Computed values

When Cu<sub>3</sub>Ta<sub>2</sub>Hf<sub>2</sub> (space group P6/mmm, #191) is calculated with r2SCAN, the magnetic moment is 0.0 μB per atom.

We ran r2SCAN on Na3Sm2(BO3)3 (space group C2) and found that its volume is 12 Å³ per atom.

When TaTlBr<sub>5</sub>Cl<sub>3</sub> (space group P1, #1) is calculated with r2SCAN, of the electrons alone, at long wavelengths, the birefringence is 0.474 and the refractive index is 2.167.

When BeCdSiO<sub>4</sub> (space group I-4, #82) is calculated with r2SCAN, the static dielectric constant is 8.